Calculated properties

Q: What does RPBE give for cubic Ta (space group Im-3m) (in shear on (123) along [-1-11], other stresses relaxed) (remark: not checked against measurements; in r2SCAN an instability sets in before the peak)?
A: The engineering shear strain γ at the ideal shear strength is 20 %.

Q: What does harmonic transition-state theory on rev-vdW-DF2 give for the splitting of surface-bound N2H4 into 2 surface-bound NH2 fragments on the (110) face of molybdenum already carrying 3.6 PF3 per square nanometer (1.12 nm² cell) (remark: this method missed its lab check on clean surfaces' barriers; any barrier to entering the layer is left out)?
A: The log10(s_r) at 300 °C, with s_r the reactive sticking coefficient without blocking by the layer is 0.0.

Q: What does rev-vdW-DF2 give for the band of the Hf-Cl stretch of Cl bonded to Hf (mixed with the Hf-O stretch of O bonded to Hf and three Zr; one mode per cell) at the reacting site after the step O-H* + O-HfCl3* → (O)2HfCl2* + HCl (earlier: HfCl4 binds at O-H and loses Cl as HCl) on OH-terminated monoclinic ZrO2(-111) (4.5 bridging OH nm⁻²) (1.3 nm² cell) (remark: not checked against measurements; the product may have lower forms; less sure, as it couples to atoms that were held)?
A: The IR intensity per cell with the field normal to the surface is 49 km/mol.

Task: estimate the r2SCAN+rVV10//rev-vdW-DF2 result for an adsorbed O atom on the Si-terminated Mo3Si(110) surface precovered with 11.1 C atoms/nm² (1.35 nm² cell) (remark: the same calculation in rev-vdW-DF2 missed its lab check on clean surfaces; the surface itself rearranges; the layer rearranges into a lower form than its reference; may include a further rebuilding of the surface).
Answer: E_f (vs. H2O(g), H2(g)) -1.02 eV and adsorption energy relative to that on the clean surface (positive = destabilized) -0.42 eV

Q: What does HSE06 on r2SCAN+rVV10 geometries give for AlN (wurtzite), Zn content 16.7% and Zr content 16.7% of cation sites ((0001) film at -1% biaxial strain, one quasi-random Al32Zn8Zr8N48 cell, uniform polarization reversal through the layered hexagonal structure) (remark: not checked against measurements)?
A: The energy barrier to polarisation reversal, ΔE_b is 374.0 meV per formula unit.

Task: estimate the optB86b-vdW result for a bilayer of BiTeI (Te-Bi-I from the bottom) on BiTeI (I-Bi-Te from the bottom) in AcB AcB stacking (sites lettered from the bottom, anions in capitals) (remark: not checked against measurements).
Answer: interlayer shear mode of rigid layers 16.6 cm⁻¹ and interlayer breathing frequency ω_LB in the rigid-layer model 21.5 cm⁻¹

Q: What does optB88-vdW on rev-vdW-DF2 geometries give for an ordered monolayer of the sulfonic acid C6H6O3S (R-SO3H → RSO3* + ½ H2, R = phenyl) on (111) face of bare aluminum (3.63 molecules per nm², 1 per cell) (remark: this kind of calculation missed its lab check; such changes were mostly too negative; noisy by about 0.05 eV; a thicker slab binds a little more weakly)?
A: The coating-induced work function change is -1.46 eV.

Task: estimate the r²SCAN result for a pair of substitutional Ta and P atoms on the Cu sublattice of cubic Cu (space group Fm-3m) (108-site supercell, 4.46 Å apart, on lattice sites 4.37 Å apart, sharing 2 host neighbours).
Answer: closest P-Cu contact 2.49 angstrom and P off-site displacement 0.06 angstrom